Simulation summary

Formula, Space group, Theory, Result
tetragonal Ga₂MgSr₂, #127, r²SCAN, Bader volume averaged over Sr sites 22.1 Å3; Bader volume averaged over Mg sites 22.6 Å3; Bader volume averaged over Ga sites 40.3 Å3
orthorhombic Zn₂IrSr, #63, r²SCAN, Bader volume averaged over Sr sites 20.3 Å3; Bader volume averaged over Ir sites 27.2 Å3; Bader volume averaged over Zn sites 19.0 Å3
La3Y, I4/mmm, r²SCAN, Bader volume averaged over La sites 37.5 Å3; Bader volume averaged over Y sites 32.7 Å3
orthorhombic Bi₂GaIn₈, #71, r²SCAN, Bader volume averaged over In sites 26.7 Å3; Bader volume averaged over Ga sites 21.8 Å3; Bader volume averaged over Bi sites 34.5 Å3
cubic Mg₂₃Ce₆C, #225, r²SCAN, Bader volume averaged over Ce sites 28.0 Å3; Bader volume averaged over Mg sites 24.5 Å3; Bader volume averaged over C sites 18.8 Å3
tetragonal Al₄Pd₃IrLa₂, #115, r²SCAN, Bader volume averaged over La sites 21.6 Å3; Bader volume averaged over Ir sites 28.9 Å3; Bader volume averaged over Pd sites 28.3 Å3; Bader volume averaged over Al sites 9.3 Å3
trigonal SnBiLiCl₆, #163, r²SCAN+rVV10, Bader volume averaged over Li sites 3.7 Å3; Bader volume averaged over Bi sites 20.3 Å3; Bader volume averaged over Sn sites 22.4 Å3; Bader volume averaged over Cl sites 31.9 Å3
Cu2ZnSiSe2S2, C2, r²SCAN, Bader volume averaged over Cu sites 14.2 Å3; Bader volume averaged over Zn sites 13.9 Å3; Bader volume averaged over Si sites 7.6 Å3; Bader volume averaged over Se sites 28.1 Å3; Bader volume averaged over S sites 24.6 Å3
monoclinic ZnAu₂Ca₈, #8, r²SCAN, Bader volume averaged over Ca sites 21.2 Å3; Bader volume averaged over Au sites 62.5 Å3; Bader volume averaged over Zn sites 63.0 Å3
tetragonal tungsten bronze Ta₄TiBa₃O₁₅, #127, r²SCAN, Bader volume averaged over Ba sites 22.2 Å3; Bader volume averaged over Ti sites 6.8 Å3; Bader volume averaged over Ta sites 9.0 Å3; Bader volume averaged over O sites 13.6 Å3
LaPtSn2, Immm, r²SCAN, Bader volume averaged over La sites 23.5 Å3; Bader volume averaged over Pt sites 26.1 Å3; Bader volume averaged over Sn sites 25.1 Å3
MgI2·8H2O, Cmce, r²SCAN+rVV10, Bader volume averaged over Mg sites 4.5 Å3; Bader volume averaged over O sites 19.0 Å3; Bader volume averaged over H sites 2.4 Å3; Bader volume averaged over I sites 54.7 Å3
orthorhombic SnAuNa, #62, r²SCAN, Bader volume averaged over Na sites 9.7 Å3; Bader volume averaged over Au sites 32.9 Å3; Bader volume averaged over Sn sites 27.4 Å3
tetragonal Bi₈Zn₃Ba₄, #115, r²SCAN+rVV10, Bader volume averaged over Ba sites 28.8 Å3; Bader volume averaged over Zn sites 18.5 Å3; Bader volume averaged over Bi sites 41.1 Å3
Pd2PtAu8, C2/m, r²SCAN, Bader volume averaged over Pd sites 15.3 Å3; Bader volume averaged over Pt sites 17.2 Å3; Bader volume averaged over Au sites 17.1 Å3
monoclinic Ti₃Sc₂Si₄, #14, r²SCAN, Bader volume averaged over Sc sites 11.3 Å3; Bader volume averaged over Ti sites 11.1 Å3; Bader volume averaged over Si sites 23.0 Å3
rhombohedral Co₂MnLa, #166, r²SCAN, Bader volume averaged over La sites 25.2 Å3; Bader volume averaged over Mn sites 17.2 Å3; Bader volume averaged over Co sites 18.2 Å3
rhombohedral Sn₂AgNaBr₆, #146, r²SCAN+rVV10, Bader volume averaged over Na sites 9.4 Å3; Bader volume averaged over Ag sites 20.8 Å3; Bader volume averaged over Sn sites 25.1 Å3; Bader volume averaged over Br sites 38.5 Å3
Cu3Cr9Se16, R3m, r²SCAN, Bader volume averaged over Cu sites 15.0 Å3; Bader volume averaged over Cr sites 11.0 Å3; Bader volume averaged over Se sites 26.4 Å3
monoclinic Cu₃NiY₄, #6, r²SCAN, Bader volume averaged over Y sites 17.6 Å3; Bader volume averaged over Ni sites 25.1 Å3; Bader volume averaged over Cu sites 24.4 Å3
orthorhombic PdNiLa₂Ge₄, #38, r²SCAN, Bader volume averaged over La sites 22.1 Å3; Bader volume averaged over Ni sites 14.7 Å3; Bader volume averaged over Pd sites 20.0 Å3; Bader volume averaged over Ge sites 20.8 Å3
DyCrB4, Pbam, r²SCAN, Bader volume averaged over Dy sites 13.4 Å3; Bader volume averaged over Cr sites 9.4 Å3; Bader volume averaged over B sites 9.0 Å3
trigonal sodium bismuthide, #165, r²SCAN+rVV10, Bader volume averaged over Na sites 12.4 Å3; Bader volume averaged over Bi sites 83.7 Å3
C7H14NNaO9P2, P-1, r²SCAN+rVV10, Bader volume averaged over Na sites 8.3 Å3; Bader volume averaged over C sites 9.5 Å3; Bader volume averaged over P sites 3.5 Å3; Bader volume averaged over O sites 17.6 Å3; Bader volume averaged over N sites 13.4 Å3; Bader volume averaged over H sites 3.6 Å3